fourth transition state in the aqueous cleavage of the Ge-N bond of GeF3-NH2 (a cluster model of the oxidised surface of a nitride of Ge) by HF with H3O⁺, 3 further explicit waters, etchant at 1 mol/L, its parts already together, associative path; at this point: Ge-N breaks and H transfer / ωB97M-V/SMD//B3LYP-D4 / Ge-N Wiberg bond order (bond to the leaving group): 0.14 / intrinsic atomic orbital charge on the central Ge: 1.91 e / intrinsic atomic orbital charge on the leaving N: -0.83 e